Calculated properties

Q: What does DD-PBE0 + transition-state theory with r2SCAN prefactors give for oxygen vacancy (V_O) in amorphous indium gallium zinc oxide with In:Ga:Zn = 5:1:3 (number of atoms: 168, sample index: 3) (remark: a learned potential made the glass; not checked against measurements)?
A: The log10(D [cm²/s]) (q = +2, T = 100 °C) is -22.2, the log10(D [cm²/s]) (q = +2, T = 200 °C) is -17.5, the log10(D [cm²/s]) (q = +2, T = 300 °C) is -14.5 and the log10(D [cm²/s]) (q = +2, T = 400 °C) is -12.4.

Q: What does PBEsol (partly with r2SCAN force constants) + T-matrix and Boltzmann transport give for Mg substituting for Al in aluminum nitride (direction-averaged, q = -1, n_def = 1e20 cm⁻³, carrier-phonon scattering not included) (remark: the same calculation in r2SCAN missed its lab check on dopants that give free carriers; the defect's scattering is probably a little low)?
A: The phonon thermal conductivity kph at 300 K for a Casimir length of 20 nm is 32.7 W/mK, the phonon thermal conductivity kph at 300 K for a Casimir length of 100 nm is 81.9 W/mK and the phonon thermal conductivity kph at 300 K for a Casimir length of 1000 nm is 165 W/mK.

Q: What does r2SCAN+rVV10 give for the surface obtained from clean α-MoO3(010) by exchanging 1.5 O/nm² for 2 F apiece (in-plane supercell area: 1.29 nm2) (remark: the slab may be too thin)?
A: The mean Bader charge before modification of surface Mo bonded to 1 F of the added atoms is 2.80 e, the mean atoms-in-molecules (AIM) Bader charge after the modification for surface Mo having 1 added F in its coordination shell is 2.84 e, the initial mean bond distance to back-bonded O neighbours, intact bonds, for surface Mo that takes up 1 added F is 1.930 Å and the average length of the unbroken Mo–O back bonds after surface modification, for surface Mo atoms with 1 added F attached is 1.934 Å.

Q: What does r2SCAN give for a Zn atom (bonded to 4 O; 3.47 Å from the defect) at interstitial H (charge +1; as a hydroxyl; nearest metals Zn at 2.5 Å, Zn at 2.5 Å, Zn at 2.7 Å, Zn at 2.9 Å and Zn at 3.2 Å) in gallium zinc oxide (amorphous, 1 Ga per 2 Zn) (remark: such values missed their lab check; a learned potential made the glass; includes a lasting rearrangement of the glass; the sign means little, as η is near 1)?
A: The zinc-67 quadrupolar coupling C_Q is -15.1 MHz and the η (EFG) is 0.91.